DFT results

Sn4GeCSi10 [Pm] | GGA-PBEsol (remark: doubtful: it includes the strain energy of another functional's geometry) | energy of mixing from Sn2GeSi5 and Sn2CSi5 in the R3m structure: 2.534 meV/atom